Computed values

We ran LC-ωPBE-D3(BJ)/SMD//B3LYP-D4 on the aqueous cleavage of the Si-H bond of SiHF2-H by HF2⁻ (3 further explicit waters, etchant at 1 mol/L, associative path) (remark: this method missed its lab check) and found that its Gibbs energy of the reactant complex relative to the separated reactants (25 °C) is 31.3 kJ/mol, its Gibbs energy of the first intermediate relative to the separated reactants (adduct, 25 °C) is -4.0 kJ/mol, its Gibbs energy of the second intermediate relative to the separated reactants (adduct, 25 °C) is 27.0 kJ/mol, its Gibbs energy of the third transition state relative to the separated reactants (Si-H breaks and H transfer, 25 °C) is 38.5 kJ/mol and its Gibbs energy of the product complex relative to the separated reactants (25 °C) is -109.2 kJ/mol.

When the etch step (*Ge)(*GeH)2GeH + HF(g) + HF(g) → (*Ge)(*GeH)2GeF + HF(g) + H2(g) (HF replacing H, with a second HF as the proton's relay) on Ge(110), with one H on each top Ge atom (1.36 nm² cell) is calculated with r²SCAN+rVV10, the change in the cell's outward dipole (at the transition state, from the surface before the step) is -0.42 e Å, the Hirshfeld charge of the reacting Ge atom (at the transition state) is 0.18 e and the change in the cell's outward dipole (after the step, with any gaseous product gone, from the surface before the step) is -0.16 e Å.

We ran rev-vdW-DF2 on CH<sub>3</sub>CH<sub>2</sub>C/Mo<sub>3</sub>Si(110) (Si-terminated) (remark: this method missed its lab check) and found that its formation energy (against CH4(g) and H2(g)) is 2.31 eV.

We ran r²SCAN+rVV10 on MeOH adsorbed on chlorinated rutile TiO2(110), with 2.6 terminal Cl and 2.6 bridging Cl per nm² (coverage 0.87 per nm², intact) and found that its deformation energy of the surface is 0.34 eV, its deformation energy of the adsorbate is 0.09 eV, its interaction energy of the deformed adsorbate and surface is -1.94 eV, its nonlocal dispersion term of the adsorption energy is -0.28 eV, its zero-point energy change on adsorption is 0.06 eV and its highest harmonic wavenumber of the adsorbate is 3326 cm-1.

We ran HSE06 on Sn replacing Si neighboring C replacing O in α-quartz SiO<sub>2</sub> (charge -1, spin 1/2, about C1 symmetry, nucleus: O with 2 Si at 1.60 to 1.61 Å, 2.86 Å from the atom with the most spin) and found that its net p spin on the atom (in its PAW sphere) is 0.006 electrons.

We ran r²SCAN+rVV10 on one W adatom on unsupported graphene with a divacancy whose 4 edge carbons are replaced in alternation by N and O (at its deepest site) (remark: a lower state that displaces an atom of the sheet isn't counted) and found that its distance from the sheet's mid-plane is 0.18 Å, its Bader charge of W is 1.85 e, its Hirshfeld moment of W is 1.52 μB, its net spin moment is 2 μB, its shortest W-O distance is 1.95 Å and its shortest W-C distance is 2.02 Å.

We ran PBEsol ΔSCF on r²SCAN+rVV10 geometries on a Si atom (bonded to 4 H, and to 2 Cu of the surface) of intact adsorbed SiH4 on pristine copper (111) substrate (coverage 1.14 per nm²) (remark: its lab check passed, but had no case like this) and found that its core-level Si 2p3/2 binding energy (from the Fermi level, calibrated to one measured line) is 100.12 eV.

When the reaction Cl(g) → Cl(surface) on initially bare NiAl(110), after adsorbing 8.7 Cl per nm² (0.92 nm² cell) is calculated with rev-vdW-DF2//r²SCAN+rVV10 (remark: r2SCAN+rVV10 missed its lab check), the mean reaction energy (from zero up to this coverage) is -3.41 eV.

We ran ωB97X-D3(BJ) on the gas-phase reaction HfI4 + Si(NH2)(OSiH3)3 → Hf(NH2)I3 + SiI(OSiH3)3 (second reactant: a molecular model of an amino group on oxide; surface modeled: silicon oxynitride) (remark: the pair has a much lower bound form, so the molecule may stay on the site instead) and found that its reaction entropy at 298 K and 1 bar is 41.1 J/(mol K) and its zero-point contribution to the reaction enthalpy is -4.4 kJ/mol.

We ran rev-vdW-DF2 on H loss from cyclo[C(CHCH<sub>2</sub>)CHCHCHCHCH]* to the surface, giving cyclo[C(CHCH)CHCHCHCHCH]* + H*, on Mo(321) and found that its C-H distance in the transition state (breaking bond) is 1.72 Å, its magnitude of the transition state's imaginary frequency (rigid slab) is 919 cm-1, its net Bader charge on the adsorbate in the transition state is -1.94 e and its zero-point correction to the forward barrier is -0.21 eV.

We ran r²SCAN+rVV10 on the reaction N-AlMe(OiPr)* + NH2 → N-Al(OiPr)(CH2)* + NH3 (hydrogen abstraction by a radical; following N-H* + AlMe2(OiPr) → N-AlMe(OiPr)* + CH4; the grafted Al is bonded to one N and one NH2 of the surface) on AlN (10-10) facet with one Al–NH<sub>2</sub> bond per top Al and one N–H bond per top N (0.93 nm² cell) (remark: no other adsorption site was searched) and found that its zero-point correction to the adsorption energy before reaction is 0.05 eV.

When wurtzite Al0.67Sc0.33N with Lu on 8.33% of the cation sites (stress-free, one quasi-random Al28Sc16Lu4N48 cell, single domain) is calculated with HSE06 (remark: not checked against measurements), the piezoelectric constant e33 is 2.65 C/m², the piezoelectric constant e31 is -0.73 C/m², the piezoelectric constant e15 is -0.23 C/m² and the piezoelectric constant e31,f of a clamped film is -2.60 C/m².

When the reaction ZrBr2* + F* + SiBr4(g) → ZrBr3* + SiFBr3(g) at a top Zr atom (originally bonded to 6 F) on ZrF<sub>4</sub> (β polymorph), (100) surface (1.54 nm² cell) is calculated with rev-vdW-DF2//r²SCAN+rVV10 (remark: not checked against measurements; a state may be metastable), the reaction energy of the ligand's uptake is 0.18 eV.

We ran r²SCAN+rVV10 on 5-layer WS<sub>2</sub> with AbA BaB AbA BaB AbA stacking (sites lettered from the bottom, anions in capitals) (remark: not checked against measurements) and found that its valence band maximum relative to the vacuum above (at Γ) is -5.334 eV, its share of the valence band maximum on layer 1 from the bottom is 6 %, its share of the valence band maximum on layer 2 from the bottom is 26 %, its share of the valence band maximum on layer 3 from the bottom is 37 %, its share of the valence band maximum on layer 4 from the bottom is 26 % and its share of the valence band maximum on layer 5 from the bottom is 6 %.

When the gas-phase dissociative electron attachment e⁻ + SnCl3(OSiH3) → SnCl2(OSiH3) + Cl⁻ is calculated with r²SCAN-D4//ωB97X-D3(BJ) (remark: not checked against measurements), the thermochemical threshold energy at 0 K is -0.06 eV.

When the aqueous cleavage of the Hf-N bond of Hf(OH)3-NHHf(OH)3 (a cluster model of the oxidised surface of a nitride of Hf) by H3PO4 (3 further explicit waters, etchant at 1 mol/L, a path on which the metal first binds the new group) is calculated with ωB97M-V/SMD//B3LYP-D4 (remark: this method missed its lab check; no saddle was found, so a constrained structure stands in for it; includes the metal's uptake of water; the metal may hold too few waters; forms with a further bridge, which can be much lower, were left out), the electronic energy of the second transition state relative to the separated reactants (Hf-N breaks) is -226.2 kJ/mol.

We ran one-shot HSE06 on r²SCAN+rVV10 orbitals and geometries on a free-standing (111) slab of polar orthorhombic (Pca21) Hf<sub>0.5</sub>Zr<sub>0.5</sub>O<sub>2</sub> with 5 cation layers (polar axis c, Hf and Zr in alternate planes, with 4 × (O added as a peroxide) on each face per 45 Å² cell) (remark: not checked against measurements; includes the effect of the field from its faces' net charge) and found that its excess energy per surface area (mean of both faces, relative to the crystal and free O2 at 0 K) is 2.313 J/m², its energy relative to the bulk monoclinic (P21/c) phase and free O2 at 0 K is 721.5 meV per cation and its energy change from the bare film (per O added as a peroxide, taking up O2, negative if favorable) is 0.721 eV.

We ran r²SCAN+rVV10 on wurtzite-structure Al<sub>0.75</sub>Sc<sub>0.25</sub>N with 8.33% of its cation sites occupied by La ((0001) film at -2% biaxial strain, one quasi-random Al32Sc12La4N48 cell) and found that its mean Bader charge of Al is 2.49 e, its mean Bader charge of La is 1.78 e, its mean Bader charge of Sc is 1.87 e and its mean Bader charge of N is -2.28 e.

We ran harmonic transition-state theory on RPBE//rev-vdW-DF2 on the reaction RhO(MeCp)* → RhO* + (MeCp)* on Rh(111) (remark: close to its periodic image, so may depend on the cell's size; DFT didn't follow the whole path) and found that its log10 of the forward rate constant in s⁻¹ (200 °C) is -2.7, its log10 of the forward rate constant in s⁻¹ (300 °C) is -0.2, its log10 of the forward rate constant in s⁻¹ (400 °C) is 1.6 and its log10 of the backward rate constant in s⁻¹ (300 °C, per site at unit coverages) is 6.9.

When LaRuSi [P4/nmm] (r2SCAN structure) is calculated with PBEsol, the ballistic conductance per area (across the (001) plane) is 0.532 ×10¹⁵ S/m², the ballistic conductance per area (across the (100) plane) is 0.428 ×10¹⁵ S/m², the ballistic conductance per area (across the (110) plane) is 0.434 ×10¹⁵ S/m², the ballistic conductance per area (across the (101) plane) is 0.492 ×10¹⁵ S/m² and the ballistic conductance per area (across the (111) plane) is 0.466 ×10¹⁵ S/m².

We ran r²SCAN-D4/SMD//B3LYP-D4 on the splitting of the Si–Si bond of the SiGe model cluster Si(GeH<sub>3</sub>)(SiH<sub>3</sub>)(OH)-SiH<sub>3</sub> on reaction with the F⁻ anion under aqueous conditions (3 further explicit waters, etchant at 1 mol/L, associative path) (remark: this method missed its lab check; the change with temperature is unreliable) and found that its log10 of the Eyring rate per bond in s⁻¹ (80 °C, 1 mol/L of etchant) is 0.9.

We ran LAK on amorphous Al<sub>2</sub>O<sub>3</sub> sandwiched between TiN(001) electrodes, with extra oxygen at an areal density of 5.2 atoms/nm² (interface 1) (remark: one small model of the interface; the same calculation in HSE06 failed its lab check on electron barriers) and found that its hole barrier from the Fermi level to the oxide's VBM is 1.30 eV.

When a Si atom (bonded to 2 H and 2 N, and to 2 Ni of the surface) of intact adsorbed SiH2(NMe2)2 on bare (010) surface of NiSi (space group Pnma, b < a and b < c) (coverage 0.89 per nm²) is calculated with r²SCAN on r²SCAN+rVV10 geometries (remark: the thin slab distorts; the surface is metastable, as it has a lower form), the Bader charge of Si (ground state) is 2.41 e, the Bader charge of Si (with the core hole, counting its charge) is 1.51 e and the adsorbate's gain of Bader electrons with the core hole (which overstates the charge transfer) is 0.98.

We ran r²SCAN+rVV10 on isolated Ru atom on free-standing monolayer h-BN with a tetravacancy (one N and its 3 neighbours removed) whose 6 rim sites are occupied by O (at the transition state for passing through) (remark: the top is a crossing of two electronic states) and found that its distance from the sheet's mid-plane is 0.66 Å, its Bader charge of Ru is 0.18 e, its Hirshfeld moment of Ru is 3.46 μB, its net spin moment is 4 μB, its shortest Ru-O distance is 2.64 Å and its shortest Ru-B distance is 3.01 Å.